{"formula": "PbSrCl₄", "sg": "Pmn2₁", "case": "wavelength: 1550", "xc": "at 1550 nm, r2SCAN carried to HSE06's gap by Miller's rule", "largest effective nonlinear optical coefficient d_eff under phase matching at 1550 nm [pm/V]": 1.78, "phase-matched figure of merit d_eff²/n³ at 1550 nm [pm²/V²]": 0.44, "orientationally averaged second-order non-linear coefficient d for a 1550 nm pump [pm/V]": 1.57, "second-order nonlinear coefficient d at 1550 nm for identically polarised fields, maximised over direction [pm/V]": 2.46}
{"formula": "Cd₂BaLi₃P₃", "sg": "R3m", "xc": "the Wannier-Mott model (on r2SCAN's masses and permittivity)", "exciton radius in the hydrogenic Wannier-Mott model [Å]": 51.9, "excitonic binding energy EB from the Mott–Wannier model [eV]": 0.015}
{"formula": "rhombohedral CuLaO₃", "xc": "GGA-PBEsol", "ΔEf [eV per atom]": -2.08}
{"formula": "h-RuZrAs", "xc": "phonons alone in r2SCAN, at 300 K", "mean free path of conduction electrons at 300 K with the r2SCAN meta-GGA [nm]": 0.9}